Benchmark for MgLa2Pd2 (P4/mbm)

### Lattice constant c
| source | value | notes |
|---|---|---|
| r²SCAN | 4.022 Å | calculated |
| experiment | 4.075 Å | Mo2FeB2 type |

### Lattice constant a
| source | value | notes |
|---|---|---|
| r²SCAN | 7.896 Å | calculated |
| experiment | 7.821 Å | Mo2FeB2 type |